Relaxed structures from a DFT study of interstitial F at the perfect screw dislocation in Si (Fd-3m)

They can include metastable forms and reference structures, such as a clean host or a free molecule. Learned potentials proposed many of the starting structures, and made any amorphous part.

The defect in the dipole's cell (FSi576, charge -1), relaxed in r2SCAN:
577
Lattice="20.3435 -18.8596 1.9249 19.8426 18.8596 -1.9245 0 0 15.3992" pbc="T T T"
Si 28.89 9.815 -0.944
Si 13.285 8.967 -0.693
Si 26.656 9.074 -0.728
Si 13.278 6.611 -0.626
Si 15.508 9.767 -0.559
Si 24.416 13.01 -0.576
Si 17.763 5.874 -0.463
Si 24.435 5.926 -0.528
Si 19.981 6.681 -0.451
Si 19.977 9.036 -0.497
Si 22.197 9.843 -0.537
Si 15.512 12.125 -0.533
Si 22.194 12.201 -0.489
Si 17.732 12.925 -0.456
Si 17.789 3.521 -0.32
Si 17.718 15.279 -0.329
Si 19.925 16.102 -0.302
Si 19.856 18.453 -0.051
Si 15.733 0.365 -0.027
Si 39.101 0.389 -0.015
Si 13.569 -0.452 0.052
Si 5.597 0.445 0.081
Si 28.801 0.53 0.281
Si 24.648 -3.506 0.393
Si 13.504 -2.81 0.364
Si 5.48 2.789 0.362
Si 34.521 3.471 0.39
Si 26.871 -2.699 0.534
Si 32.312 2.636 0.528
Si 11.318 -3.699 0.648
Si 7.713 3.511 0.61
Si 11.305 -6.018 0.725
Si 7.708 5.886 0.704
Si 29.146 -6.668 0.832
Si 30.011 6.668 0.866
Si 30.02 9.028 0.935
Si 9.054 -6.685 1.049
Si 9.924 6.654 1.05
Si 9.926 9.019 0.967
Si 31.361 -5.9 1.178
Si 27.759 6.002 1.18
Si 12.161 9.764 1.188
Si 25.546 9.85 1.242
Si 31.343 -3.517 1.26
Si 27.746 3.682 1.252
Si 14.409 5.845 1.345
Si 25.547 12.214 1.3
Si 6.766 -2.66 1.377
Si 33.71 -0.579 1.368
Si 12.202 2.68 1.353
Si 16.632 6.643 1.437
Si 23.322 6.706 1.407
Si 16.63 8.999 1.383
Si 23.319 9.063 1.371
Si 18.85 9.802 1.426
Si 14.384 12.91 1.378
Si 4.549 -3.487 1.497
Si 33.61 -2.896 1.46
Si 25.56 2.792 1.531
Si 14.423 3.487 1.495
Si 21.104 5.901 1.481
Si 18.846 12.156 1.466
Si 21.063 12.965 1.457
Si 10.284 -0.547 1.606
Si 18.914 2.734 1.638
Si 21.125 3.546 1.616
Si 21.037 15.319 1.596
Si 25.491 0.432 1.832
Si 23.328 -0.385 1.911
Si 2.201 0.417 1.905
Si 12.403 0.356 1.886
Si 18.986 0.384 1.905
Si 35.803 0.362 1.856
Si 16.779 -0.431 1.957
Si 6.674 -0.336 2.03
Si 19.151 -16.122 2.186
Si 21.363 -15.304 2.207
Si 21.277 -3.542 2.207
Si 16.831 -2.784 2.188
Si 21.344 -12.949 2.338
Si 19.086 -6.702 2.341
Si 21.305 -5.896 2.349
Si 14.619 -3.589 2.294
Si 23.487 -2.726 2.251
Si 35.635 2.701 2.27
Si 4.355 3.578 2.288
Si 16.876 -12.222 2.381
Si 23.563 -12.145 2.411
Si 16.871 -9.863 2.431
Si 23.564 -9.787 2.441
Si 19.093 -9.058 2.385
Si 14.63 -5.944 2.425
Si 14.651 -13.024 2.476
Si 25.792 -6.625 2.51
Si 10.155 -2.77 2.515
Si 12.41 -9.089 2.632
Si 25.785 -8.982 2.577
Si 12.415 -6.74 2.637
Si 28.045 -3.489 2.576
Si 31.145 3.463 2.587
Si 28.031 -5.859 2.698
F 32.82 0.245 2.705
Si 8.81 2.87 2.657
Si 31.15 5.837 2.715
Si 28.764 0.563 2.818
Si 8.709 0.564 2.933
Si 28.891 9.832 2.908
Si 7.935 -5.865 3.036
Si 11.057 5.852 3.042
Si 32.51 -6.743 3.102
Si 28.89 2.865 3.1
Si 26.663 9.072 3.147
Si 7.947 -3.496 3.154
Si 30.26 -2.771 3.235
Si 11.058 3.485 3.186
Si 13.282 6.635 3.228
Si 26.66 6.715 3.163
Si 13.279 8.997 3.161
Si 24.438 5.93 3.33
Si 19.975 9.029 3.349
Si 15.507 9.778 3.289
Si 22.195 9.835 3.309
Si 15.505 12.134 3.316
Si 24.413 12.998 3.262
Si 34.729 -3.591 3.427
Si 17.757 5.866 3.384
Si 19.977 6.674 3.394
Si 22.193 12.192 3.356
Si 17.725 12.933 3.396
Si 36.942 -2.797 3.535
Si 3.402 -2.718 3.477
Si 15.562 2.699 3.475
Si 17.779 3.511 3.524
Si 24.452 3.575 3.456
Si 17.705 15.288 3.53
Si 22.242 2.765 3.561
Si 19.915 16.105 3.553
Si 26.738 -0.345 3.711
Si 3.244 -0.379 3.82
Si 36.885 -0.449 3.777
Si 15.604 0.357 3.831
Si 22.291 0.415 3.829
Si 39.087 0.384 3.831
Si 19.837 18.454 3.826
Si 13.379 -0.458 3.933
Si 20.101 -0.405 3.858
Si 5.407 0.441 3.899
Si 22.489 -16.093 4.105
Si 18.018 -15.35 4.149
Si 17.951 -3.57 4.128
Si 20.162 -2.756 4.104
Si 24.634 -3.492 4.237
Si 13.49 -2.802 4.212
Si 30.231 -0.573 4.239
Si 5.466 2.799 4.213
Si 17.999 -12.991 4.286
Si 24.683 -12.928 4.338
Si 20.221 -12.182 4.273
Si 20.216 -9.824 4.312
Si 15.752 -6.727 4.338
Si 22.436 -6.66 4.299
Si 17.971 -5.925 4.26
Si 34.502 3.49 4.282
Si 13.533 -12.243 4.446
Si 15.753 -9.084 4.372
Si 22.439 -9.019 4.352
Si 24.659 -5.854 4.393
Si 26.854 -2.67 4.355
Si 32.246 0.511 4.359
Si 26.907 -12.149 4.508
Si 13.534 -9.888 4.512
Si 26.91 -9.794 4.518
Si 11.258 -3.523 4.462
Si 32.226 2.836 4.541
Si 7.652 3.685 4.496
Si 11.264 -5.898 4.56
Si 7.668 6.005 4.569
Si 29.149 -6.684 4.688
Si 30.014 6.656 4.707
Si 29.14 -9.043 4.764
Si 9.93 9.026 4.819
Si 30.016 9.019 4.773
Si 9.049 -6.665 4.905
Si 9.92 6.668 4.895
Si 31.402 -6.024 5.017
Si 27.798 5.889 5.045
Si 31.414 -3.703 5.097
Si 27.8 3.514 5.144
Si 12.16 9.773 5.064
Si 25.533 9.871 5.089
Si 6.776 -2.693 5.196
Si 12.213 2.651 5.23
Si 14.409 5.833 5.192
Si 16.631 8.997 5.228
Si 23.315 9.064 5.221
Si 25.534 12.224 5.152
Si 14.391 12.904 5.239
Si 4.556 -3.504 5.333
Si 14.432 3.471 5.348
Si 21.097 5.904 5.329
Si 16.632 6.638 5.285
Si 23.314 6.708 5.257
Si 18.853 9.801 5.273
Si 18.851 12.157 5.31
Si 21.07 12.968 5.303
Si 33.603 -2.831 5.36
Si 25.571 2.785 5.385
Si 21.048 15.324 5.44
Si 8.69 0.534 5.454
Si 18.906 2.734 5.483
Si 21.117 3.55 5.462
Si 6.571 -0.37 5.733
Si 18.968 0.383 5.73
Si 25.678 0.442 5.665
Si 33.703 -0.493 5.789
Si 16.777 -0.434 5.759
Si 23.455 -0.375 5.761
Si 2.199 0.415 5.803
Si 35.843 0.379 5.759
Si 12.3 0.325 5.879
Si 19.157 -16.127 6.033
Si 16.825 -2.784 6.028
Si 21.37 -15.315 6.052
Si 14.614 -3.593 6.138
Si 21.288 -3.531 6.061
Si 23.505 -2.718 6.11
Si 35.669 2.711 6.129
Si 4.351 3.576 6.144
Si 21.347 -12.958 6.187
Si 16.878 -12.211 6.236
Si 19.096 -9.051 6.238
Si 19.091 -6.694 6.194
Si 21.311 -5.887 6.201
Si 14.654 -13.008 6.339
Si 23.567 -12.154 6.261
Si 16.873 -9.853 6.284
Si 23.562 -9.798 6.29
Si 14.63 -5.948 6.266
Si 25.79 -9.017 6.42
Si 12.405 -6.729 6.438
Si 25.783 -6.655 6.355
Si 28 -3.504 6.396
Si 8.818 2.757 6.362
Si 12.404 -9.086 6.454
Si 28.008 -5.87 6.54
Si 10.165 -2.88 6.508
Si 31.079 3.574 6.544
Si 31.12 5.919 6.608
Si 30.324 -0.589 6.742
Si 10.266 -0.574 6.783
Si 28.889 9.818 6.752
Si 7.919 -5.86 6.894
Si 30.251 -2.903 6.942
Si 11.041 5.846 6.885
Si 32.51 -6.733 6.999
Si 7.917 -3.496 7.031
Si 11.027 3.478 7.007
Si 26.648 6.727 6.968
Si 13.287 8.964 7.005
Si 26.655 9.075 6.971
Si 28.888 2.77 7.103
Si 13.279 6.609 7.073
Si 15.509 9.764 7.138
Si 24.418 13.008 7.121
Si 17.764 5.873 7.234
Si 24.435 5.926 7.172
Si 19.983 6.679 7.247
Si 19.978 9.035 7.2
Si 22.199 9.842 7.161
Si 15.515 12.12 7.163
Si 22.196 12.2 7.208
Si 17.732 12.928 7.242
Si 34.724 -3.603 7.285
Si 3.422 -2.72 7.317
Si 15.579 2.707 7.334
Si 24.445 3.572 7.304
Si 36.93 -2.787 7.396
Si 22.234 2.765 7.403
Si 17.791 3.52 7.378
Si 17.714 15.283 7.37
Si 19.923 16.102 7.396
Si 32.379 0.326 7.604
Si 22.282 0.413 7.636
Si 19.861 18.453 7.645
Si 3.376 -0.377 7.676
Si 20.077 -0.404 7.685
Si 26.655 -0.373 7.711
Si 36.882 -0.438 7.67
Si 15.734 0.365 7.672
Si 39.068 0.386 7.703
Si 13.57 -0.452 7.751
Si 5.598 0.445 7.78
Si 20.155 -2.754 7.95
Si 22.482 -16.092 7.965
Si 18.039 -15.337 7.992
Si 17.943 -3.563 7.975
Si 28.76 0.551 8.029
Si 18.009 -12.983 8.134
Si 20.227 -12.178 8.119
Si 22.435 -6.663 8.149
Si 17.965 -5.919 8.109
Si 24.642 -3.507 8.093
Si 13.504 -2.81 8.063
Si 5.48 2.788 8.061
Si 34.517 3.479 8.111
Si 24.684 -12.929 8.198
Si 20.219 -9.823 8.16
Si 15.751 -9.076 8.224
Si 22.441 -9.019 8.2
Si 15.746 -6.72 8.189
Si 24.658 -5.865 8.24
Si 26.863 -2.7 8.235
Si 13.523 -12.216 8.307
Si 11.319 -3.698 8.348
Si 32.298 2.658 8.254
Si 7.713 3.51 8.309
Si 26.901 -12.13 8.405
Si 13.523 -9.854 8.36
Si 26.907 -9.779 8.395
Si 11.305 -6.017 8.424
Si 7.708 5.884 8.403
Si 29.145 -6.671 8.532
Si 29.143 -9.036 8.615
Si 29.999 6.706 8.588
Si 30.014 9.056 8.643
Si 9.053 -6.683 8.745
Si 9.923 6.652 8.749
Si 9.926 9.016 8.667
Si 31.365 -5.915 8.879
Si 27.753 6.014 8.886
Si 12.163 9.756 8.887
Si 25.546 9.851 8.942
Si 31.363 -3.544 8.974
Si 27.734 3.695 8.969
Si 14.409 5.845 9.045
Si 25.547 12.214 8.999
Si 6.768 -2.662 9.074
Si 12.202 2.68 9.052
Si 16.634 6.639 9.134
Si 23.322 6.707 9.107
Si 16.633 8.993 9.078
Si 23.319 9.064 9.071
Si 18.852 9.8 9.124
Si 14.391 12.898 9.073
Si 4.551 -3.489 9.194
Si 33.593 -2.812 9.206
Si 25.554 2.795 9.239
Si 14.423 3.487 9.194
Si 21.103 5.902 9.181
Si 18.85 12.155 9.16
Si 21.066 12.964 9.154
Si 10.285 -0.547 9.305
Si 18.914 2.735 9.338
Si 21.125 3.546 9.316
Si 21.041 15.317 9.291
Si 33.484 -0.469 9.513
Si 25.491 0.434 9.546
Si 23.328 -0.383 9.618
Si 2.205 0.417 9.601
Si 12.404 0.356 9.585
Si 18.987 0.385 9.606
Si 35.707 0.359 9.595
Si 16.78 -0.429 9.656
Si 6.678 -0.337 9.727
Si 19.153 -16.123 9.888
Si 21.364 -15.305 9.906
Si 21.277 -3.541 9.908
Si 16.832 -2.782 9.888
Si 21.343 -12.95 10.038
Si 19.086 -6.7 10.041
Si 21.305 -5.895 10.049
Si 14.62 -3.586 9.994
Si 23.487 -2.725 9.953
Si 35.652 2.699 9.978
Si 4.356 3.578 9.987
Si 16.877 -12.218 10.084
Si 23.562 -12.147 10.111
Si 16.872 -9.86 10.131
Si 23.563 -9.789 10.141
Si 19.094 -9.056 10.086
Si 14.632 -5.94 10.125
Si 14.652 -13.018 10.182
Si 25.789 -6.629 10.209
Si 10.155 -2.77 10.215
Si 12.411 -9.082 10.335
Si 25.783 -8.984 10.276
Si 12.416 -6.735 10.337
Si 28.038 -3.495 10.271
Si 31.15 3.493 10.289
Si 28.026 -5.863 10.395
Si 8.809 2.87 10.356
Si 31.148 5.857 10.42
Si 28.783 0.566 10.525
Si 8.71 0.564 10.632
Si 28.887 9.842 10.618
Si 7.936 -5.865 10.736
Si 11.057 5.851 10.742
Si 32.516 -6.754 10.799
Si 28.902 2.872 10.801
Si 7.947 -3.497 10.853
Si 30.249 -2.781 10.907
Si 11.058 3.484 10.886
Si 13.283 6.634 10.929
Si 26.655 6.722 10.869
Si 13.28 8.996 10.862
Si 26.66 9.079 10.85
Si 24.435 5.932 11.032
Si 19.974 9.03 11.049
Si 15.512 9.766 10.986
Si 22.195 9.836 11.01
Si 15.515 12.117 11.003
Si 24.413 12.999 10.962
Si 34.732 -3.609 11.114
Si 17.757 5.867 11.084
Si 19.977 6.675 11.094
Si 22.193 12.193 11.056
Si 17.731 12.929 11.092
Si 36.939 -2.792 11.232
Si 3.405 -2.719 11.174
Si 15.562 2.7 11.176
Si 17.779 3.511 11.225
Si 24.448 3.578 11.161
Si 17.715 15.284 11.215
Si 19.923 16.103 11.248
Si 22.24 2.767 11.264
Si 26.756 -0.343 11.42
Si 3.251 -0.379 11.514
Si 36.895 -0.439 11.457
Si 15.603 0.358 11.531
Si 22.289 0.417 11.533
Si 32.485 0.368 11.514
Si 39.097 0.385 11.521
Si 19.856 18.454 11.509
Si 13.379 -0.458 11.633
Si 20.1 -0.404 11.56
Si 5.412 0.442 11.596
Si 22.491 -16.093 11.803
Si 18.026 -15.346 11.846
Si 17.951 -3.568 11.828
Si 20.163 -2.755 11.805
Si 30.377 -0.561 11.806
Si 24.636 -3.49 11.938
Si 13.49 -2.801 11.912
Si 5.466 2.799 11.913
Si 18.003 -12.989 11.986
Si 24.683 -12.928 12.038
Si 20.223 -12.18 11.973
Si 20.217 -9.822 12.012
Si 15.754 -6.725 12.038
Si 22.437 -6.659 11.999
Si 17.972 -5.923 11.96
Si 34.513 3.489 11.962
Si 15.755 -9.081 12.072
Si 22.44 -9.017 12.052
Si 24.66 -5.853 12.092
Si 26.855 -2.67 12.054
Si 32.293 2.682 12.119
Si 13.535 -12.235 12.151
Si 26.908 -12.149 12.207
Si 13.536 -9.882 12.213
Si 26.91 -9.794 12.217
Si 11.258 -3.522 12.162
Si 7.652 3.686 12.196
Si 11.264 -5.896 12.261
Si 7.668 6.005 12.269
Si 29.149 -6.685 12.384
Si 30.016 6.656 12.41
Si 29.14 -9.044 12.462
Si 9.929 9.027 12.518
Si 30.017 9.019 12.478
Si 9.048 -6.658 12.61
Si 9.92 6.668 12.595
Si 31.404 -6.026 12.707
Si 27.799 5.89 12.745
Si 31.418 -3.707 12.772
Si 27.806 3.516 12.841
Si 12.159 9.776 12.764
Si 25.53 9.874 12.792
Si 6.776 -2.693 12.895
Si 12.212 2.651 12.93
Si 14.408 5.833 12.893
Si 16.631 8.997 12.931
Si 23.313 9.066 12.923
Si 25.532 12.227 12.854
Si 14.398 12.878 12.922
Si 4.556 -3.504 13.033
Si 33.611 -2.832 13.036
Si 14.432 3.471 13.049
Si 21.095 5.905 13.031
Si 16.632 6.638 12.987
Si 23.312 6.71 12.959
Si 18.853 9.801 12.974
Si 18.852 12.158 13.01
Si 21.071 12.969 13.004
Si 25.576 2.786 13.085
Si 21.05 15.325 13.139
Si 8.69 0.534 13.154
Si 18.904 2.735 13.184
Si 21.114 3.551 13.164
Si 33.697 -0.472 13.286
Si 6.571 -0.37 13.433
Si 18.965 0.384 13.43
Si 25.684 0.442 13.366
Si 35.851 0.363 13.431
Si 16.775 -0.434 13.459
Si 23.459 -0.375 13.462
Si 2.212 0.416 13.496
Si 12.3 0.325 13.579
Si 19.164 -16.127 13.729
Si 16.824 -2.784 13.728
Si 21.374 -15.313 13.751
Si 14.614 -3.593 13.838
Si 21.29 -3.531 13.762
Si 23.507 -2.717 13.811
Si 35.676 2.697 13.81
Si 4.352 3.578 13.844
Si 21.35 -12.957 13.886
Si 16.879 -12.212 13.935
Si 19.096 -9.05 13.938
Si 19.092 -6.694 13.895
Si 21.312 -5.887 13.901
Si 14.657 -13.014 14.038
Si 23.569 -12.153 13.961
Si 16.874 -9.854 13.984
Si 23.563 -9.797 13.99
Si 14.63 -5.948 13.966
Si 25.791 -9.016 14.12
Si 12.405 -6.728 14.139
Si 25.786 -6.654 14.054
Si 28.005 -3.503 14.091
Si 8.817 2.757 14.062
Si 12.404 -9.085 14.156
Si 28.011 -5.868 14.237
Si 10.164 -2.88 14.208
Si 31.121 3.483 14.159
Si 30.353 -0.584 14.313
Si 31.135 5.852 14.277
Si 10.266 -0.574 14.484
Si 7.918 -5.858 14.598
Si 30.256 -2.886 14.607
Si 11.04 5.847 14.585
Si 32.506 -6.728 14.695
Si 7.916 -3.494 14.734
Si 11.026 3.479 14.707
Si 26.649 6.726 14.667
Si 28.913 2.755 14.784
Si 34.748 -3.637 14.934
Si 3.423 -2.72 15.018
Si 15.579 2.707 15.034
Si 24.446 3.572 15.001
Si 36.946 -2.803 15.086
Si 32.406 0.344 15.097
Si 22.235 2.765 15.102
Si 36.93 -0.452 15.32
Si 22.279 0.413 15.332
Si 3.375 -0.377 15.377
Si 20.075 -0.405 15.384
Si 26.675 -0.373 15.406
Si 20.153 -2.755 15.649
Si 22.484 -16.091 15.665
Si 18.041 -15.339 15.687
Si 17.941 -3.565 15.674
Si 18.009 -12.985 15.832
Si 20.227 -12.179 15.818
Si 22.437 -6.663 15.848
Si 17.964 -5.921 15.809
Si 24.686 -12.927 15.898
Si 20.22 -9.823 15.86
Si 15.748 -9.081 15.923
Si 22.441 -9.019 15.899
Si 15.744 -6.724 15.889
Si 24.661 -5.864 15.939
Si 13.522 -12.228 15.999
Si 26.903 -12.128 16.105
Si 13.521 -9.864 16.059
Si 26.908 -9.777 16.095
Si 29.145 -9.033 16.315
